DFT results

Formula; Space group; Case; Method; Result
tungsten carbide; P-6m2; vacancy-mediated migration of Ir, occupying the W lattice site, associated with a missing W atom; DFT (r2SCAN); "QTAIM (Bader) net atomic charge of Ir at the saddle point 0.43 e; transition-state iridium magnetic moment 0 μ_B; V_rel (saddle point) 1.2 Å³; minimum Ir-C distance at the transition state 1.88 Å"
RhSi; Pnma; Ir migration by the interstitial mechanism, axes b < a < c; DFT (r2SCAN); "iridium Bader net charge in the minimum-energy state -1.51 e; μ(Ir) in the lowest-energy state 0 μ_B; ΔV_rel (ground state) 21.0 Å³; nearest iridium-silicon separation in the lowest-energy state 2.40 Å; nearest iridium-rhodium separation in the lowest-energy state 2.84 Å"
AlSc; Pm-3m; vacancy-mediated migration of Ir, occupying the Al lattice site, associated with a missing Al atom; DFT (r2SCAN); "iridium Bader net charge in the minimum-energy state -2.85 e; μ(Ir) in the lowest-energy state 0 μ_B; ΔV_rel (ground state) -10.5 Å³; nearest iridium-scandium separation in the lowest-energy state 2.81 Å; nearest iridium-aluminum separation in the lowest-energy state 3.25 Å"